am-SiO2 with a surface OH concentration of 4.1 per nm², I atom (in GeI2; bonded to Ge; one of 2 alike) of the adsorbed product of the step O-H* + O-GeI3* → (O)2GeI2* + HI (earlier: GeI4 binds at O-H and loses I as HI), surface coverage 0.69 nm⁻²
functional: r2SCAN+rVV10
remark: one small patch, and a learned potential made the glass; the surface is metastable, as it has a lower form; the product may have lower forms
iodine–germanium bond length: 2.49 Å
perpendicular height above the outermost heavy atom of the adsorbate-free substrate: 2.3 Å